Computed values

| Compound | Space group | System | Method | Remark | Result |
|---|---|---|---|---|---|
| α-cristobalite SiO$_2$(101) at a hydroxyl coverage of 4.9 nm⁻² (one OH per silanol Si) | - | reaction O-GaMe2* + tBuOH → O-GaMe(OtBu)* + CH4 (co-reactant's ligand exchange; following O-H* + GaMe3 → O-GaMe2* + CH4; the grafted Ga is bonded to one O and one OH of the surface), lateral cell size 1.63 nm² | transition-state theory on r2SCAN+rVV10 | this method missed its lab check on barriers | decadic logarithm of the unimolecular rate constant (s⁻¹) for reaction of the adsorbed complex at 100 °C -0.9; decadic logarithm of the unimolecular rate constant (s⁻¹) for reaction of the adsorbed complex at 200 °C 2.0; decadic logarithm of the unimolecular rate constant (s⁻¹) for reaction of the adsorbed complex at 300 °C 3.8; decadic logarithm of the unimolecular rate constant (s⁻¹) for reaction of the adsorbed complex at 400 °C 5.1 |
| the reaction Si2H6* → SiH3SiH2* + H* on Co/Si-terminated CoSi(100) precovered with 1.3 iPr-amd per nm² | - | 1.56 nm² cell, iPr-amd: N,N'-diisopropylacetamidinate | rev-vdW-DF2 | this method missed its lab check on clean surfaces' barriers | reverse barrier height, E$_b$,rev, from products at infinite separation on the surface 1.12 eV; transition-state energy relative to the gas-phase reactant -1.77 eV |
| amorphous Ga-Zn oxide (Ga:Zn = 1:5) | - | Zn atom (bonded to 5 O; 2.80 Å from the defect) at an O vacancy with one H 2.1 Å away (charge -1; as H on metal; the missing O was bonded to 1 Ga and 2 Zn; the metals nearest to the vacant site are Ga at 1.4 Å, Zn at 1.7 Å, Zn at 1.7 Å, Zn at 2.9 Å and Ga at 3.2 Å) | r2SCAN meta-GGA | not checked against measurements; a learned potential made the glass; metals trap two of the electrons, and in HSE06 such forms are almost never as stable as charge +1; without the cell's charged background, about 0.2 eV higher per unit of positive charge; with the core hole its sign may differ | initial-state zinc 1s core-electron binding energy minus its mean value in the film without defects -0.42 eV; initial-state zinc 1s core-electron binding energy minus that of the same atom without the defect 0.03 eV |
| Si(100)-(2×1), with one H on each dimer atom | - | reaction Si-H* + Si(NMe2)4 → Si-Si(NMe2)3* + HNMe2 (ligand exchange on a hydrogen-ended surface), 1.18 nm² cell | r2SCAN+rVV10 | - | ZPE contribution to the adsorption energy of the intact reactant 0.01 eV; ΔZPE (separated reactants → separated products) 0.06 eV |
| tetragonal (P42/nmc) HfO2 with La on 12.5% of the cation sites and compensating vacancies on 3.12% of the O sites, with the dopants filling adjacent cation planes in turn, normal to the polar phase's b axis | - | stress-free, Hf28La4O62 cell | DFT (PBEsol) | not checked against measurements; the tetragonal cell is distorted, and is tetragonal only on average | short lattice constant of the pseudocubic cell 5.127 Å; intermediate pseudocubic lattice constant 5.148 Å; maximum pseudocubic lattice parameter 5.155 Å |
| 4H-silicon carbide | - | phosphorus–magnesium defect pair (PC–MgSi), 4H polytype, charge +2, C3v symmetry, atom: the defect's Mg, with 4 C and 1 P as neighbours | r2SCAN meta-GGA | the ground state's spin is unsure | on-site force constant along the stiffest axis (all other atoms fixed) 12.8 eV/Å²; self-force constant along the middle principal axis with the rest of the lattice frozen 12.6 eV/Å²; self-force constant along the softest principal axis with the rest of the lattice frozen 12.0 eV/Å² |
| RhAl | Pm-3m | Ni on Rh's site | r2SCAN meta-GGA | - | Ni Bader charge -1.27 e; local magnetic moment on Ni 0 μ_B; trace of the relaxation volume tensor -2.2 Å³; shortest Ni-Al interatomic distance 2.54 Å; shortest Ni-Rh interatomic distance 2.97 Å |
| amorphous InGaZnO$_4$ quenched at 3 K/ps | - | O atom (bonded to 2 Ga and 1 Zn; 3.83 Å from the defect) at an O vacancy holding two H (charge 0; as two H on metals; the missing O was bonded to 2 In and 2 Zn; nearest metals In at 2.0 Å, Zn at 2.0 Å, Zn at 2.2 Å, In at 2.7 Å and Ga at 3.3 Å) | HSE06 on r2SCAN geometries | such values missed their lab check; a learned potential made the glass | ¹⁷O C_Q 4.83 MHz |
| TiN(111), with a full layer of O in the places of the next N, and H on one O in three | - | band of the bend of OH bonded to three Ti (4 modes per cell) at the reacting site after the step O-H* + MoO2Cl2 → O-MoO2Cl* + HCl, 0.9 nm² cell | rev-vdW-DF2 | not checked against measurements; an idealized termination; the product may have lower forms | infrared band strength per cell for out-of-plane polarisation 13 km/mol |
| amorphous In-Ga-Zn oxide (In:Ga:Zn = 1:3:6) | - | Ga atom (bonded to 4 O; 2.75 Å from the defect) at interstitial H (charge +1; as a hydroxyl; nearest metals Ga at 2.4 Å, Zn at 2.6 Å, Zn at 2.6 Å, Ga at 2.8 Å and Zn at 3.1 Å) | HSE06 on r2SCAN geometries | such values missed their lab check; a learned potential made the glass; the sign means little, as η is near 1 | ⁷¹Ga C_Q 19.8 MHz |
| Ga_Hf defect near the interface between amorphous HfO$_2$ and the amorphous In$_3$GaZn$_2$O$_8$ beneath it | - | a-HfO$_2$ side, 1.2 Å from interface 2, site with 6 O nearest neighbors | TASK | one site in one model; a metastable level in HSE06; involves a charge at which the stack's own anions bond to each other; the same calculation in HSE06 missed its lab check | (+1/0) charge transition level above the a-In$_3$GaZn$_2$O$_8$ VBM 0.67 eV |
| Ru(0001)/a-SiO$_2$/Ru(0001) MIM structure with 1.1 added oxygen atoms per nm² | - | O atom (bonded to 1 Si at 1.60 Å and 1 Ti at 1.82 Å with an angle of 155°; bonded to the added Ti; 3.8 Å into the amorphous SiO2 from the electrode's outer plane) at Ti on Si's site (2.6 Å into the amorphous SiO2 from the electrode's outer plane) in a stack | r2SCAN ΔSCF | atoms' shifts narrowly missed their lab check; one small model of the interface | E$_B$(O 1s, with defect) − E$_B$(O 1s, same atom without defect) -1.35 eV |
| substitutional Mg on one Sc site 2.6 Å below the Sc-terminated ScSi(010) surface | - | c shortest, b longest axis (c < a < b) | rev-vdW-DF2 | run without spin, though it may be magnetic | signed vertical distance of Mg above the clean slab's top atoms -2.75 Å; off-center displacement of Mg 0.12 Å; shortest Mg–Si distance 2.71 Å; shortest Mg–Sc distance 3.25 Å; q$_{Bader}$(Mg) 1.50 e; maximum host-atom displacement Δr$_{max}$ 0.07 Å |
| amorphous mixed oxide of indium, gallium and zinc in the atomic proportions 5:1:6 | - | In atom (neighbours O at 2.05, 2.11, 2.12, 2.22 and 2.26 Å; nearest metal Zn at 3.01 Å; 2.66 Å from the defect) at interstitial H (charge +1; as a hydroxyl; nearest metals Ga at 2.6 Å, In at 2.7 Å, In at 2.8 Å, In at 2.9 Å and Zn at 3.3 Å) | r2SCAN meta-GGA | such values missed their lab check, which had only other elements; a learned potential made the glass | quadrupole coupling constant C_Q of ¹¹⁵In -220 MHz; η$_Q$ 0.61 |
| a-GaZnO (Ga:Zn = 2:1) | - | O atom (bonded to 3 Ga; 2.68 Å from the defect) at an O vacancy holding one H (charge +1; as H on metal; the missing O was bonded to 2 Ga and 1 Zn; nearest metals Zn at 1.7 Å, Ga at 1.8 Å, Ga at 3.1 Å, Ga at 3.3 Å and Ga at 3.3 Å) | r2SCAN meta-GGA | not checked against measurements; a learned potential made the glass; without the cell's charged background, about 0.2 eV higher per unit of positive charge; with the core hole its sign may differ | initial-state oxygen 1s core-electron binding energy minus its mean value in the film without defects 0.45 eV; initial-state oxygen 1s core-electron binding energy minus that of the same atom without the defect 0.02 eV |
| non-centrosymmetric orthorhombic Pca21 HfO$_2$ with Se on 3.12% of the anion positions | - | fully relaxed Hf$_{32}$O$_{62}$Se$_2$ supercell | r2SCAN+rVV10 | - | volume/cation 33.82 Å³; mean polar displacement of the anions from their fluorite sites 0.334 Å |